Computed values

## TaN (P-62m), dissolved Cu, rich limits set by the pure elements or spontaneous vacancies, ignoring other compounds
optB86b-vdW on r2SCAN geometries results
remark: the same calculation in r2SCAN missed its lab check; may not be converged with the cell's size; this route is in doubt
activation energy for Ta-vacancy-mediated diffusion at equilibrium under Ta-rich conditions, referenced to the most stable site: 6.70 eV
equilibrium activation energy for diffusion by the Ta vacancy mechanism, relative to its most stable site (N-rich limit): 4.02 eV